DFT results

m-ZrO2, O-Ta pair (O_{i}–Ta_{Zr}), charge -1; r2SCAN; QTAIM charge of a single O atom 1.0 Å away from the defect centre -1.23 e; QTAIM charge of a single O atom 1.9 Å away from the defect centre -1.23 e; QTAIM charge of a single O atom 2.0 Å away from the defect centre -1.25 e; QTAIM charge of a single O atom 2.1 Å away from the defect centre -1.33 e; QTAIM charge of a single O atom 2.4 Å away from the defect centre -1.34 e; QTAIM charge of a single O atom 2.5 Å away from the defect centre -1.25 e
monoclinic HfO2 in P21/c, Mg on Hf's site next to Ti on Hf's site, charge 0; r2SCAN; Bader charge of one O atom 3.0 Å from the defect center (lower value of the 2 types at that distance) -1.38 e; partial charge q from Bader analysis of one O atom 3.0 Å away from the defect center, the higher in signed value of 2 types there -1.32 e; QTAIM charge of a single O atom 3.1 Å away from the defect centre -0.77 e; QTAIM charge of a single O atom 3.2 Å away from the defect centre -1.32 e; QTAIM charge of a single O atom 3.7 Å away from the defect centre -1.29 e; QTAIM charge of a single O atom 3.9 Å away from the defect centre -1.37 e